First-principles data

Q: What does LAK on r2SCAN geometries give for an O atom (bonded to 1 In, 1 Ga and 2 Zn at 1.85 to 2.53 Å) in glassy InGaZnO4 (quenched, defect-free, sample ID 8) (remark: such values missed their lab check; a learned potential made the glass)?
A: The quadrupole coupling C_Q of ¹⁷O is -2.64 MHz.